{"compound": "dissociation of adsorbed CH₃N(CH₃)CH₂CHNCH₃ into CH₃N(CH₃)CH₂CNCH₃* and H* on Si-terminated CoSi₂(111)", "method": "RPBE//rev-vdW-DF2", "activation energy from the adsorbed reactant [eV]": 0.46, "apparent activation barrier, referenced to the gas-phase reactant [eV]": 0.11}
{"compound": "reaction Al(CH3CH(CH2)CH3)(dmap)* → Al(CH3CH(CH2)CH3)* + dmap* on Al-terminated θ-CuAl2(001)", "system": "dmap: 1-dimethylamino-2-propoxide", "method": "optB88-vdW//rev-vdW-DF2", "remark": "the same calculation in rev-vdW-DF2 missed its lab check; DFT didn't follow the whole path", "activation energy from the adsorbed reactant [eV]": 1.03}
{"compound": "Rh(C₂H₅)F* → RhF* + C₂H₅* on Al/Rh-terminated RhAl(110)", "method": "optB88-vdW//rev-vdW-DF2", "remark": "the same calculation in rev-vdW-DF2 missed its lab check; further bonds break past the saddle", "activation energy from the adsorbed reactant [eV]": 0.79}
{"compound": "reaction MoH2(cyclo[CCHCHCHCH])(Cp)* → MoH2(Cp)* + cyclo[CCHCHCHCH]* on Si-terminated Mo3Si(110)", "method": "optB88-vdW//rev-vdW-DF2", "remark": "the same calculation in rev-vdW-DF2 missed its lab check", "activation energy from the adsorbed reactant [eV]": 0.76}
{"compound": "the reaction CH3CH(CH3)O* → CH3C(CH3)O* + H* on N/Ti-terminated TiN(100)", "method": "RPBE//rev-vdW-DF2", "remark": "the top lies below the separated reactants or products", "activation energy from the adsorbed reactant [eV]": 1.41}
{"compound": "elementary step cyclo[C(CH₂CH₃)CH₂CH₂CH₂CH]* → cyclo[C(CH₂CH₃)CH₂CH₂CHCH]* + H* on the Al/Co-terminated CoAl(110) surface", "method": "RPBE//rev-vdW-DF2", "remark": "the reactant is unbound in this method, so this means little", "activation energy from the adsorbed reactant [eV]": 0.40}
{"compound": "surface reaction SiHOC(CF₃)(CHC(CF₃)(O))(ads) → hfac(ads) + SiH(ads) on Ir(211)", "system": "hfac: hexafluoroacetylacetonate", "method": "rev-vdW-DF2", "remark": "this method missed its lab check", "activation energy from the adsorbed reactant [eV]": 0.68}
{"compound": "decomposition of adsorbed SiBrI to adsorbed SiI and adsorbed Br on silicon-terminated TiSi(210) (indexed with b < c < a)", "method": "rev-vdW-DF2", "remark": "this method missed its lab check", "activation energy from the adsorbed reactant [eV]": 0.14}
{"compound": "elementary step RuF₄* + * → RuF₃* + F* on Ru(0001)", "method": "rev-vdW-DF2", "remark": "this method missed its lab check", "activation energy from the adsorbed reactant [eV]": 0.17}
{"compound": "the reaction SiClOC(CH3)(CHC(CH3)(O))* → SiOC(CH3)(CHC(CH3)(O))* + Cl* on Si-terminated IrSi(011) (axes b < a < c)", "method": "optB88-vdW//rev-vdW-DF2", "remark": "the same calculation in rev-vdW-DF2 missed its lab check", "activation energy from the adsorbed reactant [eV]": 0.46}
{"compound": "SiH₂SiH₂* → 2 SiH₂* on the Si-terminated PtSi(011) surface (b < a < c)", "method": "RPBE//rev-vdW-DF2", "activation energy from the adsorbed reactant [eV]": 1.33}
{"compound": "reaction Ta(N(CH3)2)* → Ta* + N(CH3)2* on N-terminated ε-TaN(10-11)", "method": "optB88-vdW//rev-vdW-DF2", "remark": "the same calculation in rev-vdW-DF2 missed its lab check", "activation energy from the adsorbed reactant [eV]": 0.98}